We ran DFT-PBE on ordered Si0.5Ge1.5N2O (P1) and found that its energy of mixing from Ge2N2O and Si2N2O in the Cmc21 structure is 2.482 meV/atom.